First-principles data

formula	space group	case	functional	remark	result
Sc4CSe3	Cmmm	neutral Sc vacancy (13-fold site), 32-atom cell	r2SCAN	doubtful: a label or description may not fit the structure that was computed	mean outward shift of the defect site's first shell of neighbours 0.277 Å
BiCu7O12	Im-3, No. 204	neutral Cu vacancy defect (4-fold site), calculated in a cell of 40 atoms	r2SCAN	-	mean outward shift of the defect site's first shell of neighbours 0.137 Å; largest shift of a host atom 0.198 Å
CdLi2Ge	Fm-3m, No. 225	neutral Li vacancy defect, calculated in a cell of 32 atoms	r2SCAN	-	mean outward shift of the defect site's first shell of neighbours -0.229 Å; largest shift of a host atom 0.445 Å
ZrHg3S2Cl6	P21/c, No. 14	neutral Cl-on-S antisite defect, calculated in a cell of 48 atoms	PBEsol	-	mean outward shift of the defect site's first shell of neighbours 0.163 Å; largest shift of a host atom 0.594 Å
CuUCsSe3	Cmcm, No. 63	neutral Se vacancy defect (4-fold site), calculated in a cell of 36 atoms	PBEsol	-	mean outward shift of the defect site's first shell of neighbours 0.212 Å; largest shift of a host atom 0.398 Å
InRu3Ta2	P4/mmm, No. 123	neutral Ta vacancy defect, calculated in a cell of 24 atoms	r2SCAN	-	mean outward shift of the defect site's first shell of neighbours 0.002 Å; largest shift of a host atom 0.097 Å
Fe2CaSiP	I4mm, No. 107	neutral Ca vacancy defect, calculated in a cell of 25 atoms	r2SCAN	doubtful	mean outward shift of the defect site's first shell of neighbours -0.020 Å; largest shift of a host atom 0.227 Å
Cd3HgZn4S8	Pm	neutral Hg-on-Zn antisite (site 3 of 4), 32-atom cell	r2SCAN	-	mean outward shift of the defect site's first shell of neighbours 0.160 Å; largest shift of a host atom 0.212 Å
In2AuBaGe	I4mm, No. 107	neutral Au vacancy defect, calculated in a cell of 25 atoms	r2SCAN	-	mean outward shift of the defect site's first shell of neighbours -0.079 Å; largest shift of a host atom 0.121 Å
ordered InP0.5Sb0.5	P3m1, No. 156	neutral P vacancy defect (site 1 of 3), calculated in a cell of 36 atoms	PBEsol	-	mean outward shift of the defect site's first shell of neighbours -0.376 Å; largest shift of a host atom 1.398 Å
Mn2MoB4	Immm, No. 71	neutral B vacancy defect (3-fold site), calculated in a cell of 35 atoms	r2SCAN	-	mean outward shift of the defect site's first shell of neighbours -0.029 Å; largest shift of a host atom 0.035 Å
Ge5Si7	Pm, No. 6	neutral Si vacancy defect (site 3 of 7), calculated in a cell of 24 atoms	r2SCAN	-	mean outward shift of the defect site's first shell of neighbours -0.545 Å; largest shift of a host atom 2.107 Å
PdAu14In	Amm2	neutral Pd-on-Au antisite (site 3 of 7), 32-atom cell	r2SCAN	-	mean outward shift of the defect site's first shell of neighbours -0.020 Å; largest shift of a host atom 0.041 Å
ZnCoSr2O2Se2	Cm, No. 8	neutral Co vacancy defect, calculated in a cell of 32 atoms	r2SCAN	-	mean outward shift of the defect site's first shell of neighbours 0.347 Å; largest shift of a host atom 0.348 Å
WZr3C4	R-3m, No. 166	neutral W vacancy defect, calculated in a cell of 32 atoms	r2SCAN	-	mean outward shift of the defect site's first shell of neighbours 0.095 Å; largest shift of a host atom 0.105 Å
Rb2SnZn2Te4	P-1	neutral Rb vacancy, 27-atom cell	PBEsol	-	mean outward shift of the defect site's first shell of neighbours -0.019 Å; largest shift of a host atom 0.144 Å
TaNb2MoSe8	Pmm2	neutral Se vacancy (site 3 of 4), 24-atom cell	r2SCAN+rVV10	-	mean outward shift of the defect site's first shell of neighbours 0.171 Å; largest shift of a host atom 0.401 Å
HfTa5C6	P4/mmm	neutral C vacancy (site 2 of 4), 48-atom cell	r2SCAN	-	mean outward shift of the defect site's first shell of neighbours 0.066 Å; largest shift of a host atom 0.076 Å
AuScBaSe3	P21/m, No. 11	neutral Ba vacancy defect, calculated in a cell of 24 atoms	r2SCAN	-	mean outward shift of the defect site's first shell of neighbours 0.037 Å; largest shift of a host atom 1.022 Å
Ru2Ti5C3	R-3m, No. 166	neutral Ru-on-Ti antisite defect (site 3 of 3), calculated in a cell of 40 atoms	r2SCAN	-	mean outward shift of the defect site's first shell of neighbours 0.039 Å; largest shift of a host atom 0.119 Å
AgRuSc4	P4/mmm, No. 123	neutral Sc vacancy defect (next to 4 Ag and 9 Sc), calculated in a cell of 24 atoms	r2SCAN	-	mean outward shift of the defect site's first shell of neighbours -0.050 Å; largest shift of a host atom 0.293 Å
InZnSr4	P4/mmm, No. 123	neutral Sr vacancy defect (13-fold site), calculated in a cell of 24 atoms	r2SCAN	-	mean outward shift of the defect site's first shell of neighbours 0.024 Å; largest shift of a host atom 0.899 Å
Al3NiPtCoZr3	P3, No. 143	neutral Zr vacancy defect, calculated in a cell of 27 atoms	r2SCAN	-	mean outward shift of the defect site's first shell of neighbours -0.071 Å; largest shift of a host atom 0.468 Å
MgZn3O4	I4/mmm	neutral Zn vacancy (site 1 of 2), 40-atom cell	r2SCAN	-	mean outward shift of the defect site's first shell of neighbours 0.164 Å; largest shift of a host atom 0.170 Å
V2Nb3TaC3	P3m1, No. 156	neutral Nb-on-Ta antisite defect, calculated in a cell of 36 atoms	r2SCAN	-	mean outward shift of the defect site's first shell of neighbours 0.010 Å; largest shift of a host atom 0.010 Å
Sc3RuPd2	P4/mmm	neutral Ru vacancy, 24-atom cell	r2SCAN	-	mean outward shift of the defect site's first shell of neighbours 0.008 Å; largest shift of a host atom 0.074 Å
KRbI2O6	Pm, No. 6	neutral O vacancy defect (1-fold site), calculated in a cell of 30 atoms	HSE06	-	mean outward shift of the defect site's first shell of neighbours -0.385 Å; largest shift of a host atom 1.062 Å
SnYMg14	P-6m2, No. 187	neutral Y-on-Mg antisite defect (next to 10 Mg and 2 Y), calculated in a cell of 32 atoms	r2SCAN	-	mean outward shift of the defect site's first shell of neighbours 0.047 Å; largest shift of a host atom 0.152 Å
InAg2Au2	R3m, No. 160	neutral Au vacancy defect (next to 9 Au and 3 In), calculated in a cell of 35 atoms	r2SCAN	-	mean outward shift of the defect site's first shell of neighbours -0.063 Å; largest shift of a host atom 0.085 Å
In2GaP2As	Cm	neutral In vacancy (site 3 of 4), 36-atom cell	r2SCAN	-	mean outward shift of the defect site's first shell of neighbours -0.239 Å; largest shift of a host atom 0.415 Å
GaAuMg2Se4	I-42m, No. 121	neutral Ga vacancy defect, calculated in a cell of 32 atoms	r2SCAN	-	mean outward shift of the defect site's first shell of neighbours -0.123 Å; largest shift of a host atom 0.556 Å
PdGeS	Pca21, No. 29	neutral Ge vacancy defect, calculated in a cell of 24 atoms	r2SCAN	-	mean outward shift of the defect site's first shell of neighbours -0.016 Å; largest shift of a host atom 0.305 Å